DFT results

Compound	Space group	Case	Functional	γ_surf [J m-2]
MnFe3N4(100) surface	P-4m2	-	r2SCAN meta-GGA	1.60
Sc2TiN3(111) surface	P4/nmm	-	r2SCAN meta-GGA	1.57
PrAlO3	Imma	(121) surface	r2SCAN meta-GGA	1.57
Ti3NbTc4(103) surface	I4/mmm	-	r2SCAN meta-GGA	3.00
LaBi2O4I(001) surface	P4/mmm	-	r2SCAN meta-GGA	0.28
Sr3SnSeS3(010) surface	Cm	-	r2SCAN meta-GGA	0.51
Li6Bi7Te14(3-1-24) surface	R-3	-	r²SCAN+rVV10	0.38
Mo3Si4	I4/mmm	(001) surface	r2SCAN meta-GGA	2.36